Relaxed structures from a DFT study of interstitial Si in Ge4Se3S (P-1)

They can include metastable forms and reference structures, such as a clean host or a free molecule. Learned potentials proposed many of the starting structures, and made any amorphous part.

A periodic cell (Ge32S8Se24Si, charge +2), relaxed in r2SCAN+rVV10:
65
Lattice="-11.7588 0.0165 -0.0215 3.5389 -2.9523 -10.8487 -3.7098 -11.5476 0.0072" pbc="T T T"
Ge -10.638 -14.336 -10.411
Ge -5.97 -13.329 -9.618
Ge -7 -7.695 -9.596
Ge -3.494 -10.521 -9.459
Ge -1.088 -7.617 -9.542
Ge 1.423 -4.825 -9.394
Ge -9.305 -10.632 -9.35
Ge -4.423 -4.847 -9.298
Se -6.04 -10.825 -9.24
Se -9.481 -8.087 -9.232
Se -3.592 -7.99 -9.241
Se -1.109 -5.078 -9.239
Se -2.511 -13.784 -9.132
Se -0.144 -10.892 -9.056
Se -6.983 -5.084 -9.078
Se -8.442 -13.839 -9.007
Si -12.076 -13.151 -8.895
Se -6.536 -7.937 -7.078
Se -1.869 -2.151 -7.071
S -8.883 -10.844 -6.972
S -3.123 -10.826 -7.034
Se -0.703 -7.9 -7.008
S -9.966 -5.163 -7.042
S -4.003 -5.166 -6.984
Se -7.652 -2.235 -6.809
Ge -6.477 -10.466 -6.712
Ge -9.928 -7.578 -6.707
Ge -4 -7.588 -6.725
Ge -1.633 -4.702 -6.724
Ge -3.117 -13.209 -6.545
Ge -0.785 -10.392 -6.506
Ge -7.636 -4.799 -6.52
Ge -8.813 -13.189 -6.376
Ge -8.921 -1.206 -4.469
Ge -10.216 -9.702 -4.171
Ge -11.309 -3.987 -4.201
Ge -4.472 -9.668 -4.148
Ge -7.919 -6.915 -4.126
Ge -2.058 -6.88 -4.148
Ge -5.442 -3.963 -4.095
Ge -3.181 -1.19 -4.11
Se -4.39 -12.251 -3.965
Se -10.147 -12.25 -3.901
S -2.047 -9.317 -3.907
Se -11.284 -6.511 -3.878
S -8.914 -3.626 -3.91
S -7.845 -9.331 -3.809
Se -5.403 -6.494 -3.833
S -3.063 -3.588 -3.779
Se -9.314 -0.771 -2.051
Se -10.781 -9.356 -1.664
Se -11.818 -3.607 -1.683
Ge -13.251 -9.803 -1.648
Se -4.887 -9.374 -1.629
Se -2.472 -6.491 -1.638
Se -8.381 -6.433 -1.645
Se -5.976 -3.578 -1.628
Ge -0.037 -1.115 -1.553
Se -3.528 -0.679 -1.639
Ge -8.515 -3.884 -1.5
Ge -7.4 -9.686 -1.439
Ge -10.882 -6.804 -1.371
Ge -2.591 -3.949 -1.399
Ge -6.036 -1.064 -1.352
Ge -4.979 -6.845 -1.334

A periodic cell (Ge32S8Se24Si, charge +4), relaxed in r2SCAN+rVV10 with forces of up to 0.11 eV/Å left:
65
Lattice="-11.7588 0.0165 -0.0215 3.5389 -2.9523 -10.8487 -3.7098 -11.5476 0.0072" pbc="T T T"
Ge -3.93 -10.48 -10.533
Ge -1.214 -7.3 -10.485
Ge -5.873 -13.452 -9.546
Ge -11.819 -13.368 -9.502
Se -0.253 -10.753 -9.454
Ge -6.964 -7.545 -9.535
Ge 1.314 -4.774 -9.486
Ge -9.237 -10.531 -9.412
Se -6.145 -10.899 -9.312
Se -9.449 -8.016 -9.292
Se -1.214 -5.08 -9.285
Ge -4.565 -4.841 -9.341
Se -8.359 -13.863 -9.211
Se -2.516 -13.771 -9.231
Se -3.347 -8.286 -9.203
Se -7.1 -5.036 -9.196
Si -1.762 -9.602 -8.156
S -10.003 -5.147 -7.111
S -8.888 -10.893 -7.048
Se -6.592 -7.937 -6.991
Se -1.678 -2.222 -7.041
Se -7.653 -2.064 -7.016
S -4.117 -5.057 -6.927
S -2.814 -10.864 -6.79
Se -0.665 -8.09 -6.825
Ge -9.789 -7.564 -6.805
Ge -8.824 -13.307 -6.729
Ge -6.476 -10.495 -6.742
Ge -1.692 -4.775 -6.728
Ge -7.645 -4.634 -6.74
Ge 0.85 -1.926 -6.741
Ge -4.208 -7.363 -6.15
Ge -12.548 -10.319 -5.423
Ge -7.805 -7.085 -4.448
Ge -5.308 -4.015 -4.389
Ge -3.052 -1.189 -4.2
Ge -10.13 -9.811 -4.079
Ge -4.424 -9.774 -4.101
Ge -2.045 -6.857 -4.083
Ge 0.44 -3.95 -4.141
Ge -8.915 -1.194 -4.023
S -7.725 -9.44 -3.889
Se -11.299 -6.491 -3.889
Se -5.36 -6.544 -3.88
S -2.972 -3.625 -3.872
Se -10.114 -12.33 -3.781
Se -4.258 -12.289 -3.833
S -8.927 -3.601 -3.775
S -2.029 -9.293 -3.627
Se -8.426 -6.424 -1.775
Se -11.833 -3.574 -1.651
Se -6.023 -3.558 -1.712
Se -3.493 -0.747 -1.664
Se -10.684 -9.368 -1.625
Se -4.826 -9.449 -1.632
Se -2.406 -6.472 -1.619
Se -9.366 -0.744 -1.563
Ge -7.336 -9.789 -1.504
Ge -2.568 -3.93 -1.503
Ge -10.929 -6.836 -1.389
Ge -8.552 -3.881 -1.402
Ge -0.148 -1.051 -1.306
Ge -5.998 -1.017 -1.281
Ge -13.129 -9.8 -1.174
Ge -4.841 -6.971 -1.199

A periodic cell (Ge32S8Se24Si), relaxed in r2SCAN+rVV10 with forces of up to 0.24 eV/Å left:
65
Lattice="-11.7588 0.0165 -0.0215 3.5389 -2.9523 -10.8487 -3.7098 -11.5476 0.0072" pbc="T T T"
Ge -11.641 -13.444 -9.565
Ge -6.924 -7.706 -9.566
Ge -5.784 -13.471 -9.486
Ge -9.269 -10.588 -9.458
Ge -1.036 -7.731 -9.478
Ge -3.363 -10.621 -9.372
Ge 1.413 -4.916 -9.443
Ge -4.421 -4.829 -9.428
Se -0.023 -10.946 -9.259
Se -6.96 -5.157 -9.342
Se -2.392 -13.891 -9.183
Se -8.264 -13.848 -9.171
Se -5.884 -10.953 -9.186
Se -9.418 -8.063 -9.22
Se -3.533 -8.104 -9.161
Se -1.106 -5.202 -9.235
S -8.823 -10.936 -7.062
S -9.872 -5.203 -7.118
S -4.025 -5.183 -7.052
Se -7.529 -2.243 -7.087
S -2.862 -11.08 -6.968
Se -6.508 -8.011 -7.044
Se -0.615 -8.049 -6.966
Se -1.6 -2.28 -6.956
Ge -7.452 -4.815 -6.847
Ge 0.854 -1.889 -6.8
Ge -8.76 -13.336 -6.666
Ge -12.2 -10.582 -6.727
Ge -6.443 -10.543 -6.712
Ge -9.842 -7.592 -6.693
Ge -3.999 -7.584 -6.664
Ge -1.621 -4.867 -6.712
Si -10.025 -2.675 -4.45
S -8.449 -4.079 -4.166
Ge -12.751 -11.984 -4.115
Ge -10.185 -9.772 -4.117
Ge -4.409 -9.679 -4.077
Ge -7.927 -6.984 -4.11
Ge -2.064 -6.822 -4.068
Ge -0.295 -4.053 -4.087
Ge -5.559 -3.906 -4.107
Ge -3.19 -1.12 -4.063
Se -10.227 -12.316 -3.834
Se -4.333 -12.254 -3.817
S -7.816 -9.434 -3.763
Se -11.275 -6.465 -3.849
Se -5.401 -6.484 -3.841
S -2.066 -9.192 -3.687
S -3.172 -3.487 -3.702
Ge -8.54 -3.99 -1.743
Se -10.773 -9.364 -1.639
Se -4.919 -9.358 -1.598
Se -8.31 -6.522 -1.605
Se -2.511 -6.364 -1.579
Se -6.025 -3.631 -1.606
Se -11.946 -3.536 -1.624
Se -3.589 -0.689 -1.567
Se -9.478 -0.571 -1.642
Ge -7.441 -9.694 -1.396
Ge -10.823 -6.831 -1.364
Ge -13.307 -9.581 -1.348
Ge -5.001 -6.804 -1.336
Ge -2.725 -3.842 -1.333
Ge -6.099 -1.092 -1.327
Ge -0.221 -1.014 -1.331

A periodic cell (Ge32S8Se24Si, charge +1, atomic moments summing to 0.6 μB), relaxed in r2SCAN+rVV10 with forces of up to 0.13 eV/Å left:
65
Lattice="-11.7588 0.0165 -0.0215 3.5389 -2.9523 -10.8487 -3.7098 -11.5476 0.0072" pbc="T T T"
Ge -11.642 -13.461 -9.544
Ge -5.837 -13.438 -9.528
Ge -9.271 -10.571 -9.45
Ge -1.06 -7.752 -9.479
Ge -6.927 -7.688 -9.549
Ge -3.411 -10.609 -9.405
Ge 1.415 -4.926 -9.434
Ge -4.45 -4.809 -9.424
Se -6.981 -5.145 -9.298
Se -2.396 -13.903 -9.197
Se -8.307 -13.823 -9.168
Se -5.923 -10.932 -9.173
Se -0.029 -10.948 -9.24
Se -3.557 -8.099 -9.162
Se -9.432 -8.045 -9.231
Se -1.112 -5.217 -9.225
S -8.857 -10.909 -7.053
S -9.907 -5.19 -7.102
S -4.023 -5.169 -7.052
Se -7.566 -2.218 -7.062
S -2.889 -11.076 -6.999
Se -0.619 -8.065 -6.974
Se -6.521 -7.987 -7.032
Se -1.609 -2.276 -7.001
Ge -12.24 -10.592 -6.766
Ge -7.5 -4.793 -6.801
Ge 0.837 -1.875 -6.839
Ge -8.789 -13.312 -6.659
Ge -6.479 -10.517 -6.688
Ge -9.846 -7.596 -6.712
Ge -4.01 -7.581 -6.661
Ge -1.635 -4.845 -6.749
Si -10.108 -2.575 -4.524
Ge -12.67 -11.968 -4.084
Ge -10.145 -9.734 -4.125
Ge -4.38 -9.721 -4.099
Ge -7.94 -6.95 -4.112
Ge -2.075 -6.932 -4.082
Ge -0.288 -4.094 -4.058
S -8.503 -3.955 -4.122
Ge -5.522 -3.92 -4.106
Ge -3.17 -1.149 -4.076
Se -10.168 -12.283 -3.833
Se -4.335 -12.277 -3.815
S -7.79 -9.392 -3.776
Se -11.314 -6.488 -3.834
Se -5.426 -6.476 -3.848
S -2.011 -9.323 -3.704
S -3.083 -3.541 -3.737
Ge -8.519 -3.949 -1.677
Se -10.736 -9.351 -1.629
Se -4.892 -9.359 -1.621
Se -8.327 -6.492 -1.61
Se -2.508 -6.435 -1.593
Se -11.911 -3.571 -1.62
Se -5.977 -3.617 -1.608
Se -3.541 -0.701 -1.582
Se -9.421 -0.621 -1.626
Ge -7.405 -9.694 -1.409
Ge -13.254 -9.63 -1.322
Ge -10.832 -6.829 -1.321
Ge -5.005 -6.819 -1.34
Ge -2.697 -3.909 -1.34
Ge -6.04 -1.084 -1.301
Ge -0.186 -1.041 -1.322

A periodic cell (Ge32S8Se24Si, charge +3, atomic moments summing to 0.7 μB), relaxed in r2SCAN+rVV10:
65
Lattice="-11.7588 0.0165 -0.0215 3.5389 -2.9523 -10.8487 -3.7098 -11.5476 0.0072" pbc="T T T"
Ge -6.843 -2.825 -10.377
Ge -5.973 -13.286 -9.693
Ge -7.002 -7.754 -9.632
Ge -1.092 -7.622 -9.562
Ge -3.523 -10.497 -9.474
Ge 1.438 -4.857 -9.392
Ge -9.286 -10.66 -9.342
Ge -4.357 -4.88 -9.291
Se -6.068 -10.791 -9.24
Se -9.477 -8.119 -9.24
Se -3.601 -7.967 -9.238
Se -1.093 -5.085 -9.233
Se -2.494 -13.819 -9.122
Se -0.13 -10.928 -9.08
Se -6.937 -5.09 -9.133
Se -8.417 -13.86 -9.01
Si -12.07 -13.181 -8.899
Se -6.546 -7.904 -7.099
Se -1.866 -2.138 -7.121
S -8.892 -10.837 -6.955
S -3.137 -10.804 -7.047
Se -0.69 -7.933 -7.029
S -9.935 -5.195 -7.047
S -3.992 -5.152 -6.97
Se -7.645 -2.242 -6.815
Ge -6.489 -10.431 -6.697
Ge -9.911 -7.612 -6.713
Ge -4.004 -7.573 -6.714
Ge -1.621 -4.679 -6.718
Ge -7.606 -4.835 -6.574
Ge -3.147 -13.164 -6.538
Ge -0.796 -10.406 -6.536
Ge -8.791 -13.157 -6.309
Ge -8.897 -1.284 -4.448
Ge -10.245 -9.713 -4.175
Ge -11.302 -3.971 -4.197
Ge -4.502 -9.632 -4.123
Ge -7.919 -6.925 -4.133
Ge -2.072 -6.846 -4.14
Ge -5.422 -3.982 -4.107
Ge -3.18 -1.196 -4.099
Se -4.405 -12.231 -3.962
Se -10.155 -12.273 -3.894
S -2.072 -9.283 -3.898
Se -11.291 -6.486 -3.87
S -8.892 -3.646 -3.889
S -7.876 -9.345 -3.806
Se -5.397 -6.511 -3.831
S -3.048 -3.587 -3.777
Se -9.403 -0.701 -2.016
Se -10.822 -9.351 -1.658
Se -8.377 -6.448 -1.65
Se -11.816 -3.569 -1.681
Ge -13.303 -9.715 -1.644
Se -4.903 -9.368 -1.604
Se -2.474 -6.476 -1.63
Se -5.945 -3.604 -1.634
Se -3.534 -0.68 -1.635
Ge -8.482 -3.904 -1.479
Ge -0.122 -1.09 -1.549
Ge -7.417 -9.684 -1.435
Ge -10.883 -6.796 -1.374
Ge -2.589 -3.936 -1.393
Ge -4.984 -6.832 -1.324
Ge -6.026 -1.099 -1.338

A periodic cell (Ge32S8Se24Si, charge -2), relaxed in r2SCAN+rVV10 with forces of up to 0.13 eV/Å left:
65
Lattice="-11.7588 0.0165 -0.0215 3.5389 -2.9523 -10.8487 -3.7098 -11.5476 0.0072" pbc="T T T"
Ge -9.284 -10.585 -9.809
Ge -5.806 -13.524 -9.559
Ge -11.755 -13.363 -9.598
Ge -1.043 -7.663 -9.565
Ge -6.938 -7.689 -9.543
Ge -3.262 -10.661 -9.444
Ge -4.487 -4.976 -9.442
Ge 1.365 -4.698 -9.431
Se -2.513 -13.696 -9.291
Se -5.774 -10.982 -9.303
Se -9.427 -8.065 -9.325
Se -3.522 -8.091 -9.303
Se -1.163 -5.126 -9.257
Se -8.301 -14.023 -9.239
Se -0.005 -10.882 -9.243
Se -7.04 -5.182 -9.213
Si -8.47 -11.201 -7.585
S -3.074 -10.896 -7.093
Se -6.456 -8.07 -7.061
Se -0.641 -7.972 -7.057
S -4.026 -5.267 -7.08
S -10.055 -4.87 -7.122
Se -7.573 -2.179 -7.1
Se -1.7 -2.258 -7.03
Ge -2.894 -13.285 -6.757
Ge -6.219 -10.619 -6.836
Ge -3.945 -7.681 -6.803
Ge -9.826 -7.629 -6.831
Ge -1.644 -4.811 -6.756
Ge -5.033 -1.935 -6.794
Ge -12.254 -10.527 -6.747
Ge -7.709 -4.685 -6.745
S -9.757 -10.056 -6.369
Ge -1.979 -7.013 -4.267
Ge -4.322 -9.785 -4.207
Ge -11.313 -4.007 -4.189
Ge -5.459 -3.963 -4.222
Ge -3.118 -1.164 -4.213
Ge -8.995 -1.142 -4.163
Ge -7.934 -6.946 -4.136
Se -4.292 -12.321 -3.851
Ge -10.295 -9.687 -3.885
Se -5.413 -6.536 -3.889
S -3.078 -3.572 -3.856
Se -10.187 -12.263 -3.802
S -1.929 -9.384 -3.797
Se -11.248 -6.561 -3.848
S -8.94 -3.574 -3.837
S -7.873 -9.34 -3.708
Se -2.479 -6.465 -1.777
Se -4.852 -9.385 -1.681
Se -11.852 -3.6 -1.698
Se -5.974 -3.599 -1.681
Se -3.543 -0.7 -1.679
Se -8.335 -6.446 -1.638
Se -9.416 -0.699 -1.648
Ge -2.627 -3.956 -1.481
Ge -13.284 -9.675 -1.361
Ge -7.365 -9.715 -1.376
Ge -4.96 -6.856 -1.397
Ge -8.489 -3.922 -1.447
Se -10.767 -9.366 -1.338
Ge -10.856 -6.821 -1.275
Ge -6.039 -1.09 -1.332
Ge -0.148 -1.088 -1.345

A periodic cell (Ge32S8Se24Si, charge -1, atomic moments summing to 0.6 μB), relaxed in r2SCAN+rVV10:
65
Lattice="-11.7588 0.0165 -0.0215 3.5389 -2.9523 -10.8487 -3.7098 -11.5476 0.0072" pbc="T T T"
Ge -9.339 -10.492 -9.761
Ge -5.798 -13.525 -9.566
Ge -11.767 -13.373 -9.614
Ge -1.047 -7.66 -9.553
Ge -6.931 -7.688 -9.546
Ge -4.482 -4.99 -9.452
Ge -3.278 -10.653 -9.449
Ge 1.358 -4.7 -9.446
Se -8.297 -14.026 -9.296
Se -2.519 -13.7 -9.282
Se -5.793 -10.981 -9.311
Se -3.524 -8.088 -9.289
Se -9.437 -8.003 -9.311
Se -0.033 -10.88 -9.249
Se -7.029 -5.189 -9.211
Se -1.161 -5.128 -9.246
Si -8.419 -11.204 -7.536
S -3.087 -10.901 -7.097
Se -6.443 -8.069 -7.062
S -4.031 -5.253 -7.086
S -10.041 -4.891 -7.128
Se -7.571 -2.179 -7.111
Se -0.637 -7.97 -7.038
Se -1.723 -2.258 -7.036
Ge -5.05 -1.97 -6.879
Ge -2.919 -13.292 -6.751
Ge -6.17 -10.599 -6.831
Ge -3.938 -7.666 -6.787
Ge -9.845 -7.562 -6.813
Ge -12.272 -10.524 -6.744
Ge -1.655 -4.809 -6.744
Ge -7.691 -4.688 -6.74
S -9.752 -10.051 -6.41
Ge -4.329 -9.784 -4.191
Ge -1.989 -7.01 -4.221
Ge -11.316 -3.998 -4.181
Ge -5.455 -3.975 -4.204
Ge -3.109 -1.173 -4.208
Ge -8.987 -1.146 -4.173
Ge -7.938 -6.954 -4.135
Se -4.288 -12.322 -3.859
Ge -10.258 -9.722 -3.912
Se -5.418 -6.531 -3.881
S -3.068 -3.587 -3.854
Se -10.173 -12.28 -3.808
S -1.932 -9.393 -3.782
Se -11.257 -6.548 -3.825
S -8.937 -3.576 -3.841
S -7.857 -9.352 -3.719
Se -4.857 -9.384 -1.673
Se -2.481 -6.473 -1.728
Se -11.851 -3.601 -1.692
Se -5.965 -3.615 -1.679
Se -9.417 -0.694 -1.662
Se -3.529 -0.712 -1.677
Se -8.347 -6.449 -1.633
Ge -2.626 -3.945 -1.479
Ge -13.281 -9.701 -1.393
Ge -7.362 -9.729 -1.378
Se -10.76 -9.373 -1.386
Ge -4.974 -6.859 -1.381
Ge -8.485 -3.919 -1.45
Ge -0.155 -1.09 -1.354
Ge -10.85 -6.832 -1.282
Ge -6.021 -1.099 -1.338

A periodic cell (Ge32S8Se24Si, charge +4), relaxed in r2SCAN+rVV10 with forces of up to 0.16 eV/Å left:
65
Lattice="-11.7588 0.0165 -0.0215 3.5389 -2.9523 -10.8487 -3.7098 -11.5476 0.0072" pbc="T T T"
Ge -9.469 -10.144 -10.519
Ge -0.44 -13.384 -10.428
Ge -6.978 -7.629 -9.615
Se -8.545 -13.612 -9.472
Ge -5.893 -13.374 -9.481
Ge -1.147 -7.684 -9.496
Ge -3.442 -10.499 -9.375
Ge 1.375 -4.815 -9.438
Ge -4.576 -4.695 -9.406
Se -5.969 -10.876 -9.255
Se -9.488 -7.932 -9.335
Se -7.042 -5.086 -9.289
Se -2.629 -13.805 -9.246
Se 0.162 -11.104 -9.176
Se -3.646 -7.961 -9.21
Se -1.154 -5.171 -9.184
Si -9.976 -12.375 -8.168
Se -6.584 -7.992 -7.07
S -9.878 -5.186 -7.089
S -3.102 -10.87 -6.958
S -4.153 -5.036 -7.048
Se -1.834 -2.186 -6.995
Se -0.668 -7.962 -6.949
S -8.909 -11.076 -6.841
Ge -6.403 -10.557 -6.776
Ge -9.86 -7.605 -6.756
Ge -4.099 -7.468 -6.755
Ge -7.481 -4.905 -6.8
Se -7.516 -2.211 -6.843
Ge -2.977 -13.312 -6.686
Ge -1.765 -4.712 -6.715
Ge -0.825 -10.397 -6.181
Ge -5.281 -1.75 -5.517
Ge -1.864 -7.009 -4.541
Ge -4.289 -9.866 -4.364
Ge -7.895 -6.921 -4.162
Ge -11.25 -3.968 -4.201
Ge -10.216 -9.7 -4.134
Ge -9.014 -1.188 -4.108
S -1.915 -9.437 -3.952
Ge -5.361 -4.014 -3.951
Ge -3.051 -1.22 -3.987
Se -4.248 -12.357 -3.882
Se -11.183 -6.524 -3.95
S -7.846 -9.347 -3.822
Se -5.366 -6.529 -3.796
S -8.877 -3.577 -3.808
S -2.986 -3.62 -3.695
Se -10.234 -12.235 -3.613
Se -10.721 -9.355 -1.678
Se -4.926 -9.332 -1.726
Se -2.526 -6.436 -1.721
Se -11.785 -3.626 -1.683
Se -8.339 -6.457 -1.645
Se -9.382 -0.734 -1.649
Ge -13.2 -9.769 -1.484
Ge -10.813 -6.827 -1.461
Se -5.897 -3.659 -1.512
Se -3.463 -0.684 -1.542
Ge -7.467 -9.686 -1.441
Ge -8.469 -3.916 -1.41
Ge -0.108 -1.145 -1.382
Ge -5.012 -6.803 -1.288
Ge -2.546 -3.9 -1.329
Ge -5.884 -1.171 -0.99

A periodic cell (Ge32S8Se24Si, charge +2), relaxed in r2SCAN+rVV10 with forces of up to 0.14 eV/Å left:
65
Lattice="-11.7588 0.0165 -0.0215 3.5389 -2.9523 -10.8487 -3.7098 -11.5476 0.0072" pbc="T T T"
Ge -11.753 -13.408 -9.554
Ge -5.844 -13.435 -9.542
Ge -7.026 -7.598 -9.511
Ge -0.988 -7.634 -9.518
Ge 1.326 -4.767 -9.468
Ge -3.375 -10.659 -9.428
Ge -9.27 -10.589 -9.437
Ge -4.561 -4.728 -9.359
Se -8.36 -13.786 -9.186
Se -2.491 -13.795 -9.208
Se -5.908 -10.9 -9.221
Se -0.037 -10.891 -9.225
Se -9.458 -8.04 -9.217
Se -7.072 -5.088 -9.243
Se -1.191 -5.119 -9.215
Se -3.472 -8.098 -9.073
S -2.927 -10.916 -7.061
S -9.969 -5.105 -7.085
S -8.826 -10.946 -7.044
Se -6.456 -8.049 -6.984
Se -0.596 -7.98 -7.002
Se -7.639 -2.193 -7.023
Se -1.713 -2.21 -7.035
S -4.016 -5.149 -6.946
Ge -7.617 -4.708 -6.801
Ge -8.827 -13.332 -6.691
Ge -2.898 -13.328 -6.693
Ge -6.426 -10.651 -6.708
Ge -12.299 -10.524 -6.744
Ge -9.88 -7.509 -6.739
Ge -1.569 -4.723 -6.702
Ge -3.967 -7.541 -6.4
Ge -7.589 -7.153 -4.756
Ge -5.164 -4.246 -4.765
Ge -12.722 -12.53 -4.094
Ge -4.28 -9.765 -4.109
Ge -10.201 -9.737 -4.142
Ge -1.952 -6.957 -4.085
Ge 0.238 -3.951 -4.068
Ge -3.101 -1.175 -4.15
Se -5.155 -6.683 -3.974
S -7.801 -9.448 -3.876
S -2.959 -3.589 -3.852
Se -10.198 -12.283 -3.817
Se -4.288 -12.298 -3.826
Se -11.201 -6.45 -3.849
S -1.907 -9.352 -3.749
S -9.204 -3.35 -3.61
Si -7.52 -4.7 -3.395
Se -4.828 -9.416 -1.631
Se -10.696 -9.309 -1.638
Se -2.402 -6.449 -1.604
Se -8.288 -6.303 -1.641
Se -11.932 -3.56 -1.579
Se -6.082 -3.624 -1.622
Se -3.586 -0.707 -1.647
Se -9.441 -0.61 -1.6
Ge -7.379 -9.695 -1.486
Ge -13.228 -9.635 -1.378
Ge -10.816 -6.77 -1.359
Ge -2.694 -3.909 -1.439
Ge -4.872 -6.905 -1.329
Ge -6.095 -1.05 -1.336
Ge -0.197 -1.022 -1.318
Ge -8.186 -4.148 -0.271

A periodic cell (Ge32S8Se24Si, charge +1, atomic moments summing to 0.6 μB), relaxed in r2SCAN+rVV10 with forces of up to 0.14 eV/Å left:
65
Lattice="-11.7588 0.0165 -0.0215 3.5389 -2.9523 -10.8487 -3.7098 -11.5476 0.0072" pbc="T T T"
Ge -11.865 -13.34 -9.629
Ge -1.094 -7.676 -9.483
Ge -6.973 -7.559 -9.49
Ge -4.561 -4.752 -9.539
Ge -5.883 -13.446 -9.444
Ge -3.449 -10.615 -9.376
Ge -9.339 -10.387 -9.441
Ge 1.223 -4.745 -9.448
Se -2.605 -13.737 -9.266
Se -1.289 -5.141 -9.299
Se -8.411 -13.781 -9.227
Se -0.11 -10.829 -9.214
Se -3.582 -8.075 -9.212
Se -9.48 -7.843 -9.207
Se -7.063 -5.037 -9.197
Se -5.965 -10.927 -9.137
S -3.954 -5.254 -7.157
S -8.969 -10.594 -7.063
Se -7.785 -2.054 -7.102
S -3 -10.909 -7.004
Se -0.703 -7.976 -6.969
Se -6.513 -7.93 -6.985
S 1.297 -4.987 -7.036
Se -1.725 -2.292 -6.962
Ge -8.972 -13.141 -6.845
Ge -7.744 -4.623 -6.783
Ge -2.928 -13.344 -6.733
Ge -6.588 -10.451 -6.669
Ge -0.621 -10.53 -6.681
Ge -3.998 -7.669 -6.722
Ge -10.017 -7.335 -6.657
Ge -1.336 -4.825 -6.749
Ge -5.462 -3.972 -5.963
Ge -12.744 -12.658 -4.153
Ge -4.346 -9.793 -4.112
Ge -10.261 -9.681 -4.131
Ge -2 -6.977 -4.106
Ge -7.901 -6.859 -4.072
Ge -11.316 -3.973 -4.123
Ge -3.119 -1.246 -4.126
Se -10.217 -12.254 -3.895
S -8.932 -3.552 -3.863
Se -4.336 -12.343 -3.8
S -1.965 -9.398 -3.768
S -7.864 -9.264 -3.781
Se -11.227 -6.521 -3.817
Si -4.968 -4.3 -3.661
Se -5.27 -6.586 -3.604
S -2.91 -3.688 -3.509
Se -5.959 -3.562 -1.704
Se -3.594 -0.645 -1.659
Se -4.859 -9.458 -1.59
Se -10.759 -9.362 -1.621
Se -8.329 -6.413 -1.583
Se -11.709 -3.621 -1.585
Se -9.44 -0.687 -1.646
Se -2.337 -6.577 -1.515
Ge -8.532 -3.89 -1.499
Ge -13.284 -9.701 -1.401
Ge -7.409 -9.668 -1.399
Ge -6.073 -0.977 -1.416
Ge -10.828 -6.836 -1.287
Ge -0.169 -1.102 -1.285
Ge -4.813 -6.991 -1.027
Ge -2.389 -4.082 -1.024

A periodic cell (Ge32S8Se24Si), relaxed in r2SCAN+rVV10:
65
Lattice="-11.7588 0.0165 -0.0215 3.5389 -2.9523 -10.8487 -3.7098 -11.5476 0.0072" pbc="T T T"
Ge -9.575 -10.513 -10.093
Ge -5.825 -13.458 -9.579
Ge -11.721 -13.418 -9.598
Ge -6.953 -7.771 -9.487
Ge -1.017 -7.77 -9.546
Ge -4.388 -5.156 -9.487
Ge 1.443 -4.809 -9.494
Se -4.516 -2.663 -9.416
Se -2.443 -13.81 -9.272
Se -0.21 -10.91 -9.271
Se -9.46 -8.047 -9.32
Se -6.952 -5.222 -9.276
Se -1.082 -5.209 -9.294
Ge -3.544 -10.72 -9.235
Se -3.528 -8.212 -9.214
Se -6.283 -11.015 -8.97
Si -8.494 -11.454 -8.1
S -9.908 -5.012 -7.164
S -3.932 -5.295 -7.111
Se -1.654 -2.301 -7.07
Se -7.442 -2.166 -7.144
S -2.962 -11.001 -6.962
Se -0.59 -8.04 -7.04
Ge -4.862 -2.065 -6.982
Se -6.465 -7.823 -6.931
Ge -9.798 -7.575 -6.809
Ge -1.554 -4.841 -6.809
Ge -7.539 -4.704 -6.803
Ge 0.856 -1.901 -6.752
Ge -12.287 -10.564 -6.748
Ge -3.922 -7.662 -6.712
S -9.062 -10.153 -6.515
Ge -6.825 -10.033 -5.728
Ge -1.98 -6.976 -4.332
Ge -11.302 -3.972 -4.205
Ge -5.457 -3.922 -4.21
Ge -8.965 -1.158 -4.196
Ge -3.086 -1.154 -4.231
Ge -4.293 -9.756 -4.095
Ge -8.035 -6.725 -4.055
Ge -10.38 -9.696 -4.001
Se -4.273 -12.292 -3.861
Se -11.271 -6.527 -3.866
Se -5.489 -6.471 -3.871
S -3.061 -3.55 -3.872
Se -10.169 -12.241 -3.841
S -1.915 -9.349 -3.806
S -8.917 -3.582 -3.849
S -7.943 -9.162 -3.647
Se -2.557 -6.395 -1.86
Se -11.841 -3.602 -1.717
Se -5.975 -3.564 -1.694
Se -9.403 -0.699 -1.71
Se -3.515 -0.672 -1.72
Se -4.825 -9.343 -1.634
Se -8.396 -6.394 -1.553
Se -10.79 -9.326 -1.52
Ge -2.628 -3.895 -1.508
Ge -8.504 -3.839 -1.453
Ge -13.306 -9.687 -1.411
Ge -5.01 -6.778 -1.409
Ge -6.025 -1.052 -1.372
Ge -0.133 -1.098 -1.354
Ge -7.309 -9.746 -1.27
Ge -10.922 -6.778 -1.315
